Q: What does DFT (PBEsol) give for delafossite copper gallium oxide (+0.5% biaxial strain parallel to (10-10))?
A: The energy relative to the unstrained cell is 0.673 meV/atom and the mean in-plane stress, positive in tension is 1.965 GPa.

Task: estimate the DFT (PBEsol) result for AlK3P2 (No. 72) ((001) biaxial strain, ε_∥ = +2.4%, ε_⊥ = 0).
Answer: energy relative to the unstrained cell 5.021 meV/atom and mean in-plane stress, positive in tension 1.111 GPa

Q: What does MACE-MPA-0 (machine-learned potential) give for Pt5Rh (No. 65) (+3% biaxial strain parallel to (010))?
A: The energy relative to the unstrained cell is 14.66 meV/atom and the mean in-plane stress, positive in tension is 4.613 GPa.

Q: What does r2SCAN meta-GGA give for AgCuB2S2Se2 (No. 5) (-0.8% biaxial strain parallel to (010))?
A: The energy relative to the unstrained cell is 0.760 meV/atom and the mean in-plane stress, positive in tension is -0.929 GPa.